Calculated properties

Formula; Space group; Case; Method; Remark; Result
amorphous In-Zn mixed oxide with a molar In-to-Zn ratio of 5:1; -; "O atom (neighbours In at 2.14 Å (which has 6 O), In at 2.17 Å (5 O), In at 2.20 Å (6 O), In at 2.46 Å (6 O); 3.7 Å from the defect) at an O vacancy holding one H (charge -1; as H on metal; the missing O was bonded to 3 In; nearest metals In at 1.7 Å, In at 2.0 Å, In at 2.3 Å, In at 2.9 Å and Zn at 3.4 Å)"; r2SCAN; "such values missed their lab check; a learned potential made the glass; the structure isn't a minimum in HSE06; it may ionize in a larger cell; metals trap two of the electrons, and in HSE06 such forms are almost never as stable as charge +1"; "¹⁷O quadrupolar coupling constant C_Q 2.63 MHz; asymmetry η_Q of the quadrupole coupling tensor 0.43"
trigonal Ni2Al3; #164; D513 structure, in tension along [10-10], other stresses relaxed; r2SCAN; -; "σ_true (tension, ε = 15%) 19.9 GPa; σ_true (tension, ε = 17.5%) 20.5 GPa; σ_true (tension, ε = 20%) 20.4 GPa; σ_true (tension, ε = 22.5%) 19.8 GPa"
C on Ga's site with added H near the interface of Si3N4 on the polar faces of GaN; -; 5.7 Å into the GaN from interface 1, the Ga face, (0001), of GaN against Si3N4; HSE06; "one site in one model; the passivant doesn't stay bonded at the defect; not checked against measurements"; passivation reaction energy relative to H2 molecules, with the Fermi level at GaN midgap (negative if exothermic) -0.94 eV
Ba-doped polar orthorhombic ZrO2 (Pca2₁) with Ba on 6.25% of cation sites and charge-compensating vacancies on 3.12% of O sites; -; (001) film at -2% biaxial strain, one quasi-random Zr30Ba2O62 cell, uniform polarization reversal with oxygen crossing the cation planes, through Pbcm; HSE06 on r²SCAN+rVV10 geometries; -; calculated band gap E_g (at the transition state) 4.90 eV
gaseous Pt(SiHClCH3)(CH3)(cod); -; cod: 1,5-cyclooctadiene; ωB97X-D3(BJ); -; total dipole moment 5.57 D
the aqueous cleavage of the Ge-Si bond of Ge(SiH3)2(OH)-SiH3 (a cluster model of SiGe) by OH⁻ with N(CH3)4⁺; -; 3 further explicit waters, etchant at 1 mol/L, its parts already together, associative path; ωB97M-V/SMD//B3LYP-D4; this method missed its lab check; "free energy of the pre-reaction complex with respect to the isolated reactants at 25 °C 7.6 kJ mol⁻¹; Gibbs free energy of the first transition state (Ge-O bond formation and H transfer) relative to the separated reactants at 25 °C 26.4 kJ mol⁻¹; Gibbs free energy of the first intermediate (adduct) relative to the separated reactants at 25 °C 19.3 kJ mol⁻¹; G_rel of intermediate 2 after bond scission and attachment of a new group to the center (25 °C, reference: separated reactants) 70.0 kJ mol⁻¹; ΔG‡ for H transfer via TS3 measured from the separated reactants at 25 °C 84.2 kJ mol⁻¹; ΔG of the product complex vs. separated reactants (25 °C) -6.3 kJ mol⁻¹"
NaCl-type MgO supercell (16 f.u.) with 2 Ti and 4 Li substituting for Mg; -; lowest arrangement found, stress-free, space group C2/m; LDA; not checked against measurements; calculated band gap E_g 3.25 eV
unpassivated diamond (100) 2×1 with symmetric dimers; -; "O atom (in C5H7O2; bonded to C, and to C of the surface) of reacted acetylacetone (enol) (split into C5H7O2 (on C) and H (on C)), coverage 0.99 per nm²"; r²SCAN on r²SCAN+rVV10 geometries; other products may be lower; "ground-state QTAIM charge of O -1.12 e; O Bader charge (core-hole state, incl. hole charge) -0.65 e; change in adsorbate Bader electron population from the ground state to the core-hole state (overestimates electron transfer) 0.32"
beta-gallium oxide; #12; P_O, on the O site with 4 Ga neighbours at a mean 2.01 Å, and after taking an electron on the O site with 3 Ga neighbours at a mean 1.87 Å, net spin 0 μB at charge +7 and 1 μB at charge +6; DD-r²SCAN; "it has rearranged away from the named sites; the same atoms are lower as another defect; one charge is never the lowest (negative U); an unsure charge correction; one vibration describes it poorly; the host also self-traps holes; such barriers missed their lab check, and real ones can be far lower"; classical hole-capture energy barrier from the crossing of the configuration-coordinate curves, initial charge +6 0.04 eV
Ge(111):H, one H on each top Ge atom, after substituting F for 4.8 H per nm²; -; reaction H(surface) + HF(g) → F(surface) + H2(g), 1.25 nm² cell; HSE06//r²SCAN+rVV10; r2SCAN+rVV10 missed its lab check on metals; "mean energy of reaction for building up this coverage from zero -0.14 eV; ΔE_r averaged over the coverage interval starting at 2.4 nm⁻² and ending at this coverage -0.08 eV"
interfacial Ge dangling bond (Si₂Ge back-bonds) at SiO2 on unstrained Si0.5Ge0.5(001); -; 0.5 Å into the Si0.5Ge0.5 from interface 2, total charge 0, reaction: Ge-H + HCl → Ge-Cl + H2; HSE06; "one path at one site in one model; not checked against measurements"; E_TS − E_FS 1.14 eV
MoC; P-6m2; Ca on Mo's site, rich limits set by the pure elements or spontaneous vacancies, ignoring other compounds; r2SCAN; not checked against measurements; "Ca impurity formation energy in the Mo-rich limit, referenced to bulk Ca 5.17 eV; Ca impurity formation energy in the C-rich limit, referenced to bulk Ca 4.74 eV"
Si vacancy with added H near the interface of HfO2/SiO2 on Si(001); -; 3.0 Å into the Si from interface 1, the upper (001) face of Si against SiO2; r2SCAN; "one site in one model; not checked against measurements"; E_b (relative to H_i at 6.5 Å depth in Si, E_F = E_C of Si, positive if bound) 2.15 eV
reaction HI* + F* → HF* + I* on Mo(110) precovered with 10.7 F per nm²; -; 1.12 nm² cell; optB88-vdW//rev-vdW-DF2; "the same calculation in rev-vdW-DF2 missed its lab check on clean surfaces' barriers; an adsorbed state may be short-lived; the layer rearranges into a higher form than its reference, and a lower one may exist; the layer has a lower arrangement that the search missed"; "ΔE‡ from the separately adsorbed reactants 0.29 eV; reverse E_a relative to isolated adsorbed products 1.23 eV"
otherwise uncovered (10-10) surface of InN; -; "reaction GaCl2* → GaCl* + Cl* (decomposition of an adsorbed fragment; the group's Cl moves to a surface In atom that is three or more bonds from its site, and its Ga atom bonds to a surface N atom that is two bonds from its site) at two bonded surface atoms (In-H and N-GaCl2), 1.61 nm² cell"; r²SCAN+rVV10; "not checked against measurements; the initial surface has a lower form; the surface rearranged as it relaxed"; reaction energy ΔE -0.68 eV
amorphous Ga-Zn mixed oxide with a molar Ga-to-Zn ratio of 1:2; -; O atom (bonded to 4 Zn at 1.94 to 1.99 Å), defect-free, quenched sample 7; r2SCAN; "such values missed their lab check; a learned potential made the glass"; "¹⁷O quadrupolar coupling constant C_Q 1.28 MHz; asymmetry η_Q of the quadrupole coupling tensor 0.64"
wurtzite GaN with Zn on 8.33% of the cation sites and Hf on 8.33% of the cation sites; -; (0001) film at 0% biaxial strain, one quasi-random Ga40Zn4Hf4N48 cell, uniform polarization reversal through the layered hexagonal structure; PBEsol; not checked against measurements; "polarization reversal barrier 428.4 meV per formula unit; ΔE between final and initial polarization states, E_final − E_initial, with dopants kept on their original sites 0.7 meV per formula unit; spontaneous polarization P_s (half the switched charge along c) 127.4 μC cm⁻²"
bare AlN(10-10); -; "C atom (bonded to 3 H and Pt; C-Pt 2.07 Å) of adsorbed Pt(MeCp)Me3 (with a ligand detached from its metal), coverage 1.08 per nm²"; r²SCAN on r²SCAN+rVV10 geometries; partly dissociated, with a bond stretched by over 18%; "ground-state QTAIM charge of C -0.17 e; C Bader charge (core-hole state, incl. hole charge) -1.07 e; change in adsorbate Bader electron population from the ground state to the core-hole state (overestimates electron transfer) 0.21"
aqueous-phase oxidation of Si(SiH3)(OH)2-SiH3 (a model cluster for silicon) by HO2⁻ at the Si-Si bond; -; no further explicit waters, etchant at 1 mol/L, multistep oxidation; DLPNO-CCSD(T)/CBS//B3LYP-D4 plus ωB97M-V/SMD solvation; "this method missed its lab check; with so few waters the separated reactants lie too high, so the etchant seems too reactive"; "free energy of the pre-reaction complex with respect to the isolated reactants at 25 °C -28.3 kJ mol⁻¹; Gibbs free energy of the first transition state (Si-O bond formation and H transfer) relative to the separated reactants at 25 °C 2.0 kJ mol⁻¹; Gibbs free energy change for forming the intermediate adduct from the separated reactants at 25 °C -32.2 kJ mol⁻¹; Gibbs energy at 25 °C of the 2nd TS (forming bond Si–O, breaking bonds Si–Si and O–O) minus that of the separated reactants -27.7 kJ mol⁻¹; ΔG of the product complex vs. separated reactants (25 °C) -588.7 kJ mol⁻¹"
hydroxylated monoclinic HfO2(-111), with 2.3 terminal OH, 2.3 bridging OH and 2.3 H2O per nm²; -; C atom (bonded to H and 2 O) of intact adsorbed HCOOH, coverage 0.76 per nm²; r²SCAN ΔSCF on r²SCAN+rVV10 geometries; "not checked against measurements; at best metastable, as a reacted form is lower; less sure, as electrons probably drifted into a level that the hole pulls down"; "C 1s binding energy shift vs. gaseous HCOOH (reference C bonded to H and 2 O) -1.72 eV; final-state (screening) contribution to the C 1s binding-energy shift relative to C bonded to H and 2 O in gaseous HCOOH -2.12 eV"
amorphous phase of In-Ga-Zn-O with 3:1:1 cation stoichiometry; -; "Ga atom (neighbours O at 1.81, 1.83, 1.89 and 1.91 Å; nearest metal Ga at 2.63 Å; 2.86 Å from the defect) at an O vacancy (charge +2; the missing O was bonded to 2 In, 1 Ga and 1 Zn; nearest metals Zn at 2.3 Å, In at 2.5 Å, In at 2.7 Å, Ga at 2.9 Å and In at 3.1 Å)"; HSE06 on r²SCAN geometries; "such values missed their lab check; a learned potential made the glass; the sign means little, as η is near 1"; "⁷¹Ga NMR quadrupolar coupling parameter C_Q -26.0 MHz; asymmetry η_Q of the quadrupole coupling tensor 0.93"
amorphous In-Ga-Zn oxide (In:Ga:Zn = 2:1:1); -; "O atom (bonded to 3 In; 3.10 Å from the defect) at an O vacancy holding one H (charge -1; as H on metal; the missing O was bonded to 2 In and 1 Ga; nearest metals In at 2.0 Å, In at 2.1 Å, Ga at 2.1 Å, Zn at 2.7 Å and Zn at 3.2 Å)"; HSE06 on r²SCAN geometries; "such values missed their lab check; a learned potential made the glass; it may ionize in a larger cell; metals trap two of the electrons, and in HSE06 such forms are almost never as stable as charge +1"; ¹⁷O quadrupolar coupling constant C_Q 5.68 MHz
cubic gallium phosphide; -; Ti_Ga, charge -1, spin 1, about Td symmetry, nucleus: P with 4 Ga at 2.35 to 2.36 Å, 5.97 Å from the atom with the most spin, mean of 12 alike; HSE06; the isotropic part lacks core polarization; "isotropic ³¹P hyperfine coupling constant 3.04 MHz; ³¹P dipolar HFC A_dip (A∥ = A_iso + 2A_dip) 0.39 MHz"
clean Co(0001); -; ordered monolayer of the carboxylic acid C12H25NO2 (R-COOH → RCOO* + ½ H2, R = 11-aminoundecyl), 5.44 molecules per nm², 2 per cell; r²SCAN+rVV10 on rev-vdW-DF2 geometries; not checked against measurements; "ΔE_rxn per molecule (vs uncoated surface + gas, negative if favourable) -2.09 eV; substrate workfunction (WF) before SAM deposition 5.12 eV"